DFT-PBEsol run on IrPt3Sb8 [R-3], neutral He interstitial, 24-atom cell finished: electronic DOS in a window of about ±0.4 eV centered on the Fermi energy = 0.367 states/eV per atom
HSE12s+SOC run on CaIrAl4Si2 [P4/mmm], Ta_Ca center, on 1 of 4 sublattice sites finished: electronic DOS in a window of about ±0.4 eV centered on the Fermi energy = 0.254 states/eV per atom